DFT results

Compound  Symmetry  System  Functional  Remark  A_iso(⁶⁹Ga) [MHz]  b(⁶⁹Ga) (axial hf term, A∥ = a + 2b) [MHz]
wurtzite gallium mononitride  P63mc, No. 186  technetium-for-gallium substitution, charge +2, spin 1, about C3v symmetry, nucleus: Ga with 4 N at 1.94 to 1.96 Å, 5.53 Å from the atom with the most spin, mean of 3 alike  PBEsol on HSE06 geometries  the isotropic part lacks core polarization  1.58  0.17
zinc-blende GaAs  F-43m  C on As's site next to Ga on As's site, charge 0, spin 1/2, about Cs symmetry, nucleus: Ga with 3 Ga at 2.38 to 2.52 Å, part of the defect and with the most spin  PBEsol on HSE06 geometries  probably depends on the cell's size; the isotropic part lacks core polarization  -30.1  60.9
beta-gallium oxide  C2/m, #12  Li substitutional on Ga (Li_Ga), charge -1, spin 1/2, on the Ga site with 4 O at a mean 1.84 Å, about Cs symmetry, nucleus: Ga with 6 O at 1.84 to 2.13 Å, 4.3 Å from the atom with the most spin, mean of 2 alike  r²SCAN on HSE06 geometries  the isotropic part lacks core polarization; in a test radical the isotropic part was over 25% off the all-electron value  -8.48  0.25